Compound & Symmetry & Method & Mean separation ⟨d⟩ between vanadium and its 4 closest neighbors [angstrom] \\
\hline
Ca3V2O8 & C2/m & HSE & 1.698 \\